Calculated properties

cubic Al2Pt (space group Fm-3m), V_Al–O complex by RPBE on rescaled r2SCAN geometries (remark: not checked against measurements; a lower, broken-up form of the interstitial isn't counted) -> log10 of the vacancy concentration per host atom required to trap 50% of the O at 100 °C -10.9, log10 of the vacancy concentration per host atom required to trap 50% of the O at 400 °C -6.1, log10 of the vacancy concentration per host atom required to trap 50% of the O at 800 °C -3.9
Ni3Al (space group Pm-3m), O trapped at a vacancy of Ni by r²SCAN (remark: not checked against measurements; run without spin, though r2SCAN would give the crystal moments) -> log10 of the vacancy concentration per host atom required to trap 50% of the O at 100 °C -17.5, log10 of the vacancy concentration per host atom required to trap 50% of the O at 400 °C -10.0, log10 of the vacancy concentration per host atom required to trap 50% of the O at 800 °C -6.5
tetragonal AlTi (space group P4/mmm), V_Al–O complex by PBEsol on rescaled r2SCAN geometries (remark: not checked against measurements; run without spin, though r2SCAN would give the crystal moments) -> log10 of the vacancy concentration per host atom required to trap 50% of the O at 100 °C -19.8, log10 of the vacancy concentration per host atom required to trap 50% of the O at 400 °C -11.4, log10 of the vacancy concentration per host atom required to trap 50% of the O at 800 °C -7.5
cubic Mo3Si (space group Pm-3n), V_Si–O complex by r²SCAN (remark: not checked against measurements) -> log10 of the vacancy concentration per host atom required to trap 50% of the O at 100 °C -30.6, log10 of the vacancy concentration per host atom required to trap 50% of the O at 400 °C -17.3, log10 of the vacancy concentration per host atom required to trap 50% of the O at 800 °C -11.1
orthorhombic TiSi (space group Pnma), V_Si–O complex by r2SCAN+rVV10 on rescaled r2SCAN geometries (remark: not checked against measurements) -> log10 of the vacancy concentration per host atom required to trap 50% of the O at 100 °C -45.0, log10 of the vacancy concentration per host atom required to trap 50% of the O at 400 °C -25.1, log10 of the vacancy concentration per host atom required to trap 50% of the O at 800 °C -15.8
cubic Ir (space group Fm-3m), bound vacancy–oxygen pair by PBEsol on rescaled r2SCAN geometries (remark: not checked against measurements) -> log10 of the vacancy concentration per host atom required to trap 50% of the O at 100 °C -31.3, log10 of the vacancy concentration per host atom required to trap 50% of the O at 400 °C -17.8, log10 of the vacancy concentration per host atom required to trap 50% of the O at 800 °C -11.5
Ti2N (space group P42/mnm), O trapped at a vacancy of Ti by PBEsol on rescaled r2SCAN geometries (remark: not checked against measurements) -> log10 of the vacancy concentration per host atom required to trap 50% of the O at 100 °C -6.1, log10 of the vacancy concentration per host atom required to trap 50% of the O at 400 °C -3.5, log10 of the vacancy concentration per host atom required to trap 50% of the O at 800 °C -2.4
cubic V (space group Im-3m), bound vacancy–oxygen pair by RPBE on rescaled r2SCAN geometries (remark: not checked against measurements; run without spin, though r2SCAN would give the crystal moments) -> log10 of the vacancy concentration per host atom required to trap 50% of the O at 100 °C -6.7, log10 of the vacancy concentration per host atom required to trap 50% of the O at 400 °C -3.8, log10 of the vacancy concentration per host atom required to trap 50% of the O at 800 °C -2.5
cubic TaC (space group Fm-3m), V_Ta–O complex by RPBE on rescaled r2SCAN geometries (remark: not checked against measurements) -> log10 of the vacancy concentration per host atom required to trap 50% of the O at 100 °C -42.7, log10 of the vacancy concentration per host atom required to trap 50% of the O at 400 °C -24.3, log10 of the vacancy concentration per host atom required to trap 50% of the O at 800 °C -15.8
cubic RuSi (space group Pm-3m), V_Ru–O complex by r²SCAN (remark: not checked against measurements) -> log10 of the vacancy concentration per host atom required to trap 50% of the O at 100 °C -34.0, log10 of the vacancy concentration per host atom required to trap 50% of the O at 400 °C -19.1, log10 of the vacancy concentration per host atom required to trap 50% of the O at 800 °C -12.1
hexagonal WC (space group P-6m2), V_C–O complex by PBEsol on rescaled r2SCAN geometries (remark: not checked against measurements) -> log10 of the vacancy concentration per host atom required to trap 50% of the O at 100 °C -90.7, log10 of the vacancy concentration per host atom required to trap 50% of the O at 400 °C -50.6, log10 of the vacancy concentration per host atom required to trap 50% of the O at 800 °C -32.0
cubic AlRu (space group Pm-3m), V_Ru–O complex by r2SCAN+rVV10 on rescaled r2SCAN geometries (remark: not checked against measurements) -> log10 of the vacancy concentration per host atom required to trap 50% of the O at 100 °C -14.0, log10 of the vacancy concentration per host atom required to trap 50% of the O at 400 °C -8.2, log10 of the vacancy concentration per host atom required to trap 50% of the O at 800 °C -5.5
orthorhombic TiSi2 (space group Fddd), V_Ti–O complex by r2SCAN+rVV10 on rescaled r2SCAN geometries (remark: not checked against measurements) -> log10 of the vacancy concentration per host atom required to trap 50% of the O at 100 °C -22.4, log10 of the vacancy concentration per host atom required to trap 50% of the O at 400 °C -12.6, log10 of the vacancy concentration per host atom required to trap 50% of the O at 800 °C -8.0
cubic ScAl3 (space group Pm-3m), V_Sc–O complex by PBEsol on rescaled r2SCAN geometries (remark: not checked against measurements) -> log10 of the vacancy concentration per host atom required to trap 50% of the O at 100 °C -3.8, log10 of the vacancy concentration per host atom required to trap 50% of the O at 400 °C -2.4, log10 of the vacancy concentration per host atom required to trap 50% of the O at 800 °C -1.8
Ta2N (space group P-31m), O trapped at a vacancy of Ta by r²SCAN (remark: not checked against measurements) -> log10 of the vacancy concentration per host atom required to trap 50% of the O at 100 °C -21.5, log10 of the vacancy concentration per host atom required to trap 50% of the O at 400 °C -12.2, log10 of the vacancy concentration per host atom required to trap 50% of the O at 800 °C -7.9